Computed values

Compound  Symmetry  Theory  Bulk modulus B [GPa]
hexagonal ScIn2GaO6  No. 187  DFT-PBEsol  175